Simulation summary

Compound; Symmetry; System; Method; Result
TaNbC2; -; (110) film, about 11 Å thick ({100} on the underlying cubic axes), with W for the outermost Nb; revPBE; work function φ 3.7 eV
rock-salt HfN; Fm-3m; O substituting for N, 1 in 16; PBE; D(E) averaged from about 0.4 eV below to about 0.4 eV above EF 0.301 states/eV per atom
GeSi2C2Sn; Cm; (010) face, 6.9 Å thick film; PBE; IP 4.7 eV
In4Se3S; Pm; sheet, 2 layers; r2SCAN+rVV10; hole effective mass mh* harmonically averaged over directions 3.382 mₑ